Simulation summary

Within r2SCAN+D3(BJ), monoclinic As2Se3 (-3% [001] uniaxial strain) is found to have a longest distance from As to its first shell of neighbours of 2.435 Å and a mean transverse strain of 1.405 %.